Computed values

Crystal  Symmetry  System  Functional  Remark  Overall reaction energy per atom removed [eV]
bulk ScF3 crystal  Pm-3m  etch reaction ScF3(s) + en(g) → ScF3(en)(g) (en = ethylenediamine)  RPBE//r2SCAN+rVV10  only r2SCAN+rVV10 has a lab check's verdict  0.89
α-AlF3(01-12) at the hexacoordinated surface site  -  reaction Al* + 3 F* + en(g) → Al vacancy + AlF3(en)(g) (en = ethylenediamine) at a top Al atom (originally bonded to 6 F), 1.92 nm² slab cell  RPBE//r2SCAN+rVV10  not checked against measurements  1.79
β-ZrF4(100) + 1 ZrF4 unit  -  reaction Zr* + 4 F* + 4 Htfac(g) → Zr(tfac)4(g) + 4 HF(g) (tfac = trifluoroacetylacetonate) at the added Zr atom (originally bonded to 6 F), 1.54 nm² slab cell  ωB97M-V//r2SCAN+rVV10  r2SCAN+rVV10 missed its lab check on which materials etch  1.43
bulk SnF4 crystal  I4/mmm  etch reaction SnF4(s) + 4 CH3OH(g) → Sn(OCH3)4(g) + 4 HF(g)  r2SCAN+rVV10  -  3.39